* CaCu9Cd2, (100) film, about 8 Å thick, with Ag for the outermost Cd: hybrid DFT (HSE06) density of states within about 0.2 eV of the Fermi level 0.283 states/eV per atom
* Ni2CuSb (Fm-3m), (110) surface, 6.3 Å film: DFT (r2SCAN) density of states within about 0.2 eV of the Fermi level 0.579 states/eV per atom
* InTa<sub>3</sub> (P4/mmm, no. 123): DFT (r2SCAN) density of states within about 0.2 eV of the Fermi level 0.528 states/eV per atom, mean Fermi velocity 4.021 10⁵ m/s
* AuIn<sub>4</sub>Ni<sub>2</sub>, slab model of the (10-11) surface, thickness t ≈ 7 Å (ordered-cell indices), Ag substitution at the outermost In sites: SOGGA density of states within about 0.2 eV of the Fermi level 0.548 states/eV per atom
* O<sub>4</sub>TaW (Cm, no. 8): HSE06+D3(BJ) density of states within about 0.2 eV of the Fermi level 0.138 states/eV per atom
* CCoFeGe<sub>2</sub>La<sub>2</sub> (Cm, no. 8): OFR2 density of states within about 0.2 eV of the Fermi level 0.612 states/eV per atom
* Hf2Pd2Au (Cmcm), (001) surface, 9.7 Å film: DFT (r2SCAN) density of states within about 0.2 eV of the Fermi level 0.621 states/eV per atom
* MgRh<sub>2</sub>Si (Fm-3m, no. 225): hybrid DFT (HSE06) density of states within about 0.2 eV of the Fermi level 0.185 states/eV per atom, mean Fermi velocity 6.975 10⁵ m/s
* tetragonal CeCu₂Si₂ (I4/mmm, No. 139), (100) surface plane, slab thickness = 4.0 Å: DFT (r2SCAN) density of states within about 0.2 eV of the Fermi level 1.953 states/eV per atom
* Cu<sub>2</sub>InIrSc<sub>4</sub> (R-3m, no. 166), (11-20) slab, film 11.6 angstroms in thickness: DFT (PBEsol) density of states within about 0.2 eV of the Fermi level 0.730 states/eV per atom
* V4Au2CN (P-3m1): hybrid DFT (HSE06) density of states within about 0.2 eV of the Fermi level 0.466 states/eV per atom
* Th2Ge (I4/mcm), (101) surface, 9.3 Å film: r2SCAN+rVV10 density of states within about 0.2 eV of the Fermi level 0.967 states/eV per atom